{"formula": "interfacial Mg in the Ir(111)/Si3N4(0001) coincidence interface (beta polymorph of Si3N4)", "case": "Γ = 1/1.60 atoms/nm², 25:3 interface supercell, twisted by 30°, Si3N4 lattice strained 3.2% and 3.2%", "xc": "PBEsol", "remark": "the same calculation in r2SCAN missed its lab check; an idealized interface, with no sites tried inside the Si3N4; the fracture surfaces are metastable", "Δ(2γ_int) per solute atom in the Rice-Wang model, solute on the Ir fracture surface (negative = embrittling) [eV]": 0.75}
{"formula": "P substituting for Si at the coincidence interface of tetragonal MoSi2(110) with TiN(001)", "case": "Γ = 1/1.06 atoms/nm², 6:12 interface supercell, twisted by 1.7°, TiN lattice strained 2.7% and -3.8%", "xc": "r²SCAN", "remark": "this method missed its lab check; an idealized interface, with no sites tried inside the TiN", "Rice-Wang change in work of separation per solute atom, solute on the MoSi2 fracture surface (negative if embrittling) [eV]": 0.27, "solute effect on work of separation, ΔW_sep per unit area, solute on the MoSi2 cleavage surface [J/m2]": 0.04}
{"formula": "W on a Co site at the Σ5 (310)[001] symmetric tilt grain boundary of CaF2-type CoSi2", "case": "0.89 nm² per solute atom", "xc": "r²SCAN", "remark": "not checked against measurements; a lower, rearranged form isn't counted; the host has moments that may be an artifact; the fracture surfaces are metastable", "Rice-Wang strengthening energy per solute atom (positive = strengthening, negative = embrittling), solute in its most stable site on either fracture surface [eV]": -0.36, "ΔW_sep (solute at its lowest-energy fracture-surface site) [J/m2]": -0.06, "free-surface segregation energy from its most stable form, off the lattice sites beside an empty Co site, in bulk CoSi2 (negative if bound) (solute at its most stable site on either fracture surface) [eV]": -2.54}
{"formula": "Mg-doped Rh(111)/bcc Ta(110) coincidence interface", "case": "0.75 nm² of interface per solute atom, supercell with 6:5 surface cells, rotation angle 19.5°, in-plane strains in Ta of -0.4% and -2.4%", "xc": "RPBE", "remark": "the same calculation in r2SCAN missed its lab check; an idealized interface, with no sites tried inside the Ta; the conductor would break within itself first", "Δ(2γ_int) per solute atom in the Rice-Wang model, solute on the Rh fracture surface (negative = embrittling) [eV]": -0.40}
{"formula": "interstitial F at the coincidence interface of Pnma NiSi(010) with Ta-terminated WC-type TaN(0001)", "case": "Γ = 1/1.42 atoms/nm², 5:19 interface supercell, twisted by 7.4°, TaN lattice strained 3.5% and -3%", "xc": "r²SCAN", "remark": "this method missed its lab check; an idealized interface, with no sites tried inside the TaN; the host has moments that may be an artifact; the conductor would break within itself first", "Rice-Wang change in work of separation per solute atom, solute on the TaN fracture surface (negative if embrittling) [eV]": -3.21, "solute effect on work of separation, ΔW_sep per unit area, solute on the TaN cleavage surface [J/m2]": -0.36}
{"formula": "P at the coincidence interface between Ir(111) and bilayer graphene", "case": "solute density one per 0.83 nm², 13:16 coincidence cell, 13.9° rotation, graphene strained by -0.5% and -0.5%", "xc": "rev-vdW-DF2", "remark": "the same calculation in r2SCAN missed its lab check; an idealized interface, with no sites tried inside the graphene", "Rice–Wang ΔW_sep per solute atom (solute on the graphene fracture surface, < 0 if embrittling) [eV]": 4.53}
{"formula": "Hf at the (11-22)[1-100] symmetric tilt grain boundary in hcp Ru", "case": "one solute atom per 0.95 nm²", "xc": "RPBE", "remark": "only its sign in r2SCAN was checked against measurements", "Rice-Wang strengthening energy per solute atom (positive = strengthening, negative = embrittling), solute in its most stable site on either fracture surface [eV]": -0.48}
{"formula": "Au segregant at the N-terminated Cu(111)/WC-type TaN(0001) coincidence interface", "case": "Γ = 1/0.66 atoms/nm², 4:3 interface supercell, twisted by 30°, TaN lattice strained -0.6% and -0.6%", "xc": "RPBE", "remark": "the same calculation in r2SCAN missed its lab check; an idealized interface, with no sites tried inside the TaN; the fracture surfaces are metastable", "Δ(2γ_int) per solute atom in the Rice-Wang model, solute on the Cu fracture surface (negative = embrittling) [eV]": -0.44}
{"formula": "fcc Al symmetric tilt Σ5 (310)/[001] GB with Zr solute", "case": "1.01 nm² per solute atom", "xc": "PBEsol", "remark": "only its sign in r2SCAN was checked against measurements; may depend on the cell's size", "solute-induced change in the work of separation per solute atom in the Rice-Wang model, solute staying where cleavage leaves it (negative = embrittling) [eV]": 1.17}
{"formula": "Be-doped Cu(111)/bcc Ta(110) coincidence interface", "case": "0.78 nm² of interface per solute atom, supercell with 14:10 surface cells, rotation angle 10.2°, in-plane strains in Ta of 3.1% and -2.7%", "xc": "RPBE", "remark": "the same calculation in r2SCAN missed its lab check; an idealized interface, with no sites tried inside the Ta; the conductor would break within itself first", "Δ(2γ_int) per solute atom in the Rice-Wang model, solute on the Ta fracture surface (negative = embrittling) [eV]": 0.78}
{"formula": "tantalum segregated at the Cu(001)∥TiN(001) coincidence interface", "case": "Γ = 1/0.83 atoms/nm², 13:9 interface supercell, twisted by 33.7°, TiN lattice strained 1.5% and 1.5%", "xc": "r²SCAN", "remark": "this method missed its lab check; an idealized interface, with no sites tried inside the TiN", "Δ(2γ_int) per solute atom in the Rice-Wang model, solute on the Cu fracture surface (negative = embrittling) [eV]": 1.79, "work of separation with solute minus that without, per area (solute on the Cu side of the fracture) [J/m2]": 0.35}
{"formula": "ruthenium at the coincidence-lattice interface of rhodium (111) with the nitrogen-terminated (111) face of TiN", "case": "Γ = 1/1.00 atoms/nm², 16:13 interface supercell, twisted by 13.9°, TiN lattice strained -0.4% and -0.4%", "xc": "r²SCAN", "remark": "this method missed its lab check; an idealized interface, with no sites tried inside the TiN; the host has moments that may be an artifact", "Rice-Wang change in work of separation per solute atom, solute on the TiN fracture surface (negative if embrittling) [eV]": 0.96, "solute effect on work of separation, ΔW_sep per unit area, solute on the TiN cleavage surface [J/m2]": 0.15}
{"formula": "Pt atom at the Mo/Ta coincidence interface with Mo(110) ∥ bcc Ta(110)", "case": "0.63 nm² of interface per solute atom, supercell with 9:8 surface cells, rotation angle 19.5°, in-plane strains in Ta of 1.1% and 1.1%", "xc": "PBEsol", "remark": "the same calculation in r2SCAN missed its lab check; an idealized interface, with no sites tried inside the Ta; an atom of the conductor has entered the other material", "Δ(2γ_int) per solute atom in the Rice-Wang model, solute on the Mo fracture surface (negative = embrittling) [eV]": -0.61}
{"formula": "zirconium at the coincidence interface of iridium (111) with silicon-terminated 3C-SiC(111)", "case": "Γ = 1/0.77 atoms/nm², 4:3 interface supercell, twisted by 30°, SiC lattice strained 1.9% and 1.9%", "xc": "RPBE", "remark": "the same calculation in r2SCAN missed its lab check; an idealized interface, with no sites tried inside the SiC; the conductor would break within itself first", "Δ(2γ_int) per solute atom in the Rice-Wang model, solute on the Ir fracture surface (negative = embrittling) [eV]": 0.34}
{"formula": "gallium at the coincidence interface of copper (111) with silicon-terminated 3C-SiC(111)", "case": "Γ = 1/0.72 atoms/nm², 13:9 interface supercell, twisted by 13.9°, SiC lattice strained -1.4% and -1.4%", "xc": "PBEsol", "remark": "the same calculation in r2SCAN missed its lab check; an idealized interface, with no sites tried inside the SiC; the conductor would break within itself first; includes a transfer of charge that parted faces wouldn't have", "Rice-Wang change in work of separation per solute atom, solute on the SiC fracture surface (negative if embrittling) [eV]": -1.30}
{"formula": "Mg segregant at the Ta-terminated Ir(111)/WC-type TaN(0001) coincidence interface", "case": "Γ = 1/1.02 atoms/nm², 16:13 interface supercell, twisted by 13.9°, TaN lattice strained 2.7% and 2.7%", "xc": "r²SCAN", "remark": "this method missed its lab check; an idealized interface, with no sites tried inside the TaN; the host has moments that may be an artifact; the conductor would break within itself first", "Δ(2γ_int) per solute atom in the Rice-Wang model, solute on the Ir fracture surface (negative = embrittling) [eV]": -0.73, "work of separation with solute minus that without, per area (solute on the Ir side of the fracture) [J/m2]": -0.11}
{"formula": "Sn at the bcc Mo Σ11 (113)[1-10] symmetric tilt boundary", "case": "0.99 nm² per solute atom", "xc": "PBEsol", "remark": "only its sign in r2SCAN was checked against measurements", "Rice-Wang strengthening energy per solute atom (positive = strengthening, negative = embrittling), solute in its most stable site on either fracture surface [eV]": -1.49}
{"formula": "F at the Σ5 (310)[001] symmetric tilt grain boundary in fcc Au", "case": "one solute atom per 0.54 nm²", "xc": "RPBE", "remark": "only its sign in r2SCAN was checked against measurements", "solute-induced change in the work of separation per solute atom in the Rice-Wang model, solute staying where cleavage leaves it (negative = embrittling) [eV]": -0.49}
{"formula": "Y at the Cu(111)/α-quartz SiO2(0001) coincidence interface with O-terminated SiO2", "case": "Γ = 1/0.66 atoms/nm², 4:1 interface supercell, twisted by 0°, SiO2 lattice strained 2.8% and 2.8%", "xc": "RPBE", "remark": "the same calculation in r2SCAN missed its lab check; an idealized interface, with no sites tried inside the SiO2; may depend strongly on the coverage; the conductor would break within itself first; the bare oxygen-rich face may have a lower form", "Δ(2γ_int) per solute atom in the Rice-Wang model, solute on the Cu fracture surface (negative = embrittling) [eV]": 3.20}
{"formula": "Ti replacing Sc at the coincidence heterointerface of Al3Sc(111) and the N-terminated (0001) face of WC-prototype TaN", "case": "Γ = 1/0.87 atoms/nm², 1:4 interface supercell, twisted by 0°, TaN lattice strained -1.6% and -1.6%", "xc": "RPBE", "remark": "the same calculation in r2SCAN missed its lab check; an idealized interface, with no sites tried inside the TaN; the conductor would break within itself first; the fracture surfaces are metastable", "Rice-Wang change in work of separation per solute atom, solute on the Al3Sc fracture surface (negative if embrittling) [eV]": -0.22}
{"formula": "Mn replacing Ir at the coincidence heterointerface of IrAl(110) and the Ta-terminated (0001) face of WC-prototype TaN", "case": "Γ = 1/1.14 atoms/nm², 9:16 interface supercell, twisted by 5.9°, TaN lattice strained -0.4% and -4.2%", "xc": "r²SCAN", "remark": "this method missed its lab check; an idealized interface, with no sites tried inside the TaN; the host has moments that may be an artifact; the conductor would break within itself first", "Rice-Wang change in work of separation per solute atom, solute on the IrAl fracture surface (negative if embrittling) [eV]": -0.80, "solute effect on work of separation, ΔW_sep per unit area, solute on the IrAl cleavage surface [J/m2]": -0.11}
{"formula": "Cu-on-Si substitution at the tetragonal-MoSi2(110)/Ti(0001) coincidence interface", "case": "0.71 nm² of interface per solute atom, supercell with 4:9 surface cells, rotation angle 0.1°, in-plane strains in Ti of 2.8% and 2.5%", "xc": "r²SCAN", "remark": "this method missed its lab check; an idealized interface, with no sites tried inside the Ti; a lower structure may exist; a lower, rearranged form isn't counted; the conductor would break within itself first", "Δ(2γ_int) per solute atom in the Rice-Wang model, solute on the Ti fracture surface (negative = embrittling) [eV]": 0.17, "work of separation with solute minus that without, per area (solute on the Ti side of the fracture) [J/m2]": 0.04}
{"formula": "Ga at the coincidence-site interface joining Mo(110) to TiN(001)", "case": "Γ = 1/0.84 atoms/nm², 12:10 interface supercell, twisted by 26.2°, TiN lattice strained -1.9% and -4.1%", "xc": "r²SCAN", "remark": "this method missed its lab check; an idealized interface, with no sites tried inside the TiN; the fracture surfaces are metastable", "Rice-Wang change in work of separation per solute atom, solute on the TiN fracture surface (negative if embrittling) [eV]": 1.71, "solute effect on work of separation, ΔW_sep per unit area, solute on the TiN cleavage surface [J/m2]": 0.33}
{"formula": "Pd at the coincidence interface of Ru(0001) with β-Si3N4(0001)", "case": "one solute atom per 1.58 nm², matched at 25:3 surface cells, rotated by 30°, Si3N4 strained by 2.6% and 2.6%", "xc": "r²SCAN", "remark": "this method missed its lab check; an idealized interface, with no sites tried inside the Si3N4; the fracture surfaces are metastable", "Δ(2γ_int) per solute atom in the Rice-Wang model, solute on the Ru fracture surface (negative = embrittling) [eV]": -0.03, "work of separation with solute minus that without, per area (solute on the Ru side of the fracture) [J/m2]": 0.00}